First-principles data

SrVAsO6 [P312] / vdW-DF / calculated lowest direct bandgap: 1.810 eV
InGa2AlP4 [I-4] / PBEsol / stiffness matrix element C13: 59.98 GPa / stiffness matrix element C33: 119.2 GPa / stiffness matrix element C44: 58.01 GPa / polycrystalline Poisson's ratio ν (Hill average): 0.265 / Vickers hardness predicted by an empirical model: 6.771 GPa / v_L (polycrystal): 5.969 km/s